Simulation summary

Hf4Mn (space group I4/m) by r2SCAN+rVV10 -> calculated band gap 0.00 eV
Ni$_{3}$Si$_{4}$ (space group C2/m), (010) face, thickness t = 5.4 Å by AM05 -> density of states within about 0.2 eV of the Fermi level 0.397 states/eV per atom
CrIr (space group P-6m2), (11-20) surface, 12.0 Å film by TM -> density of states within about 0.2 eV of the Fermi level 1.024 states/eV per atom
IrO$_{5}$SrZn (space group C2/c) by PBEsol+U -> density of states within about 0.4 eV of the Fermi level 0.582 states/eV per atom, spin polarisation near the Fermi level -6.55 %, largest spin moment on one atom 0.839 μB
GeN$_{8}$Sn$_{3}$Zn$_{4}$ (space group P1) by DFT (PBEsol) -> mean electron mass 0.07 m_e
Ir$_{2}$Y$_{5}$ (space group C2/c), (001) face, thickness t = 3.5 Å by r2SCAN meta-GGA -> density of states within about 0.2 eV of the Fermi level 1.071 states/eV per atom
Cd$_{4}$S$_{3}$Se (space group Amm2) by Stillinger-Weber (force field) -> shear modulus (Hill average) 38.65 GPa, Young's modulus (Hill average) 95.21 GPa, Poisson's ratio (Hill average) 0.232, longitudinal speed of sound in a polycrystal 4.667 km/s, transverse speed of sound in a polycrystal 2.758 km/s, elastic Debye temperature 309.0 K
Co$_{7}$V (space group Fm$\bar{3}$m), neutral Va$_\text{V}$, in the cobalt-rich limit, using a cell of 32 atoms by r2SCAN meta-GGA (remark: doubtful) -> defect formation energy 1.39 eV
Au$_{3}$In$_{2}$Sn (space group P2$_{1}$/m), (010) face, thickness t = 5.8 Å by r2SCAN meta-GGA -> work function 4.35 eV
Ca$_{8}$InMg$_{2}$ (space group Imm2) by PET-MAD-S 1.6 (machine-learned potential) -> lowest optical phonon at the zone centre (negative if imaginary) -29.91 cm⁻¹
C$_{7}$HfNb$_{2}$Ta$_{4}$ (space group P$\bar{1}$) by MGGAC -> density of states within about 0.4 eV of the Fermi level 0.281 states/eV per atom
SrLu2O4 (space group Cmcm), In substituting for Sr, 1 in 4 by HSE06 hybrid DFT -> calculated widest gap near the Fermi level 2.010 eV, calculated gap between filled and empty levels 1.037 eV, net spin moment of the cell 1 μB, largest spin moment on one atom 0.191 μB
S$_{6}$Se$_{2}$Sn$_{3}$Ta (space group Pm) by optB86b-vdW -> density of states within about 0.4 eV of the Fermi level 0.185 states/eV per atom
NTaV (space group P3m1) by r2SCAN+SOC -> density of states within about 0.4 eV of the Fermi level 0.522 states/eV per atom
AlCr$_{2}$ (space group P$\bar{3}$m1), (10$\bar{1}$0) face, thickness t = 14.1 Å by HSE06 hybrid DFT (remark: doubtful: it includes the strain energy of another functional's geometry) -> surface energy 3.66 J/m2
PtTi$_{2}$, (100) film, thickness of about 8 Å, with substitution of the outermost Pt by Ag by HISS -> calculated band gap 0.00 eV